First-principles data

protolytic elimination of HCl from SnClF + HF to form SnF2 in the gas phase; ωB97X-D3(BJ); Sn–F internuclear separation for the new bond in the first-listed product: 1.93 Å; Sn-F Mayer BO (bond formed, product 1): 0.84; Hirshfeld atomic charge of tin in product 1: 0.65 e; H-Cl distance (new bond, second product): 1.28 Å; Mayer bond order (MBO) of the newly formed H–Cl bond in the second product: 0.99